- an isolated pair of neutral F and Rb atoms, lowest electronic state found, relative to the separate atoms: scalar-relativistic ωB97M-V (remark: not checked against measurements) E_int at R = 1 Å 49.92 eV, E_int at R = 1.1 Å 30.63 eV, E_int at R = 1.2 Å 18.94 eV, E_int at R = 1.3 Å 11.40 eV, E_int at R = 1.4 Å 6.197 eV, E_int at R = 1.5 Å 2.476 eV
- palladium–osmium neutral-atom pair in isolation, pair energy minus the sum of the isolated-atom energies, lowest state found: scalar-relativistic PBE0 (remark: not checked against measurements) E_int at R = 0.9 Å 409.1 eV, E_int at R = 1 Å 246.4 eV